Simulation summary

Ti17Ta3PtAu11C16 (P-3m1) / r²SCAN / formation enthalpy -0.77 eV/atom
PtTe8 (R-3) / r2SCAN+rVV10 / formation enthalpy -0.06 eV/atom